DFT-r2SCAN gives Li3Rh6Si2Ge (space group Immm) an E$_{form}$ of -0.81 eV per atom.
HSE06+D3(BJ) predicts that PdTaNbS$_4$Se$_2$ (space group Cm) has a computed bandgap energy of 0.00 eV.